{"formula": "Mo-Ir compound MoIr3", "sg": "P6_3/mmc", "xc": "r²SCAN", "mass density [g/cm3]": 19.42, "cohesive energy (E_coh) [eV per atom]": 7.11, "D(E_F) [per eV per atom]": 0.53}
{"formula": "ScPt2In", "sg": "P63/mmc", "xc": "r²SCAN", "mass density [g/cm3]": 12.22, "ΔE vs. competing phases [meV atom⁻¹]": 18, "cohesive energy (E_coh) [eV per atom]": 5.44, "D(E_F) [per eV per atom]": 0.57}
{"formula": "MoS2Br3", "sg": "P-1", "xc": "r2SCAN+U+rVV10", "mass density [g/cm3]": 4.32, "ΔE vs. competing phases [meV atom⁻¹]": 199}
{"formula": "OsLiO2F2", "sg": "Pnc2", "xc": "r²SCAN", "mass density [g/cm3]": 6.97, "ΔE vs. competing phases [meV atom⁻¹]": 72, "cohesive energy (E_coh) [eV per atom]": 4.79}
{"formula": "HgSrSbF", "sg": "P4/nmm", "xc": "r²SCAN", "mass density [g/cm3]": 7.46, "ΔE vs. competing phases [meV atom⁻¹]": 76, "cohesive energy (E_coh) [eV per atom]": 3.24, "D(E_F) [per eV per atom]": 0.137}
{"formula": "Mg5Ag8", "sg": "I4/m", "xc": "r²SCAN", "mass density [g/cm3]": 6.97, "ΔE vs. competing phases [meV atom⁻¹]": 41, "cohesive energy (E_coh) [eV per atom]": 2.56, "D(E_F) [per eV per atom]": 0.28}
{"formula": "Na2C3O7", "sg": "P-1", "xc": "r²SCAN", "mass density [g/cm3]": 1.93, "cohesive energy (E_coh) [eV per atom]": 5.33}
{"formula": "SnCsO2F", "sg": "P4/mmm", "xc": "r²SCAN", "mass density [g/cm3]": 6.55, "ΔE vs. competing phases [meV atom⁻¹]": 303, "cohesive energy (E_coh) [eV per atom]": 4.06, "D(E_F) [per eV per atom]": 0.04}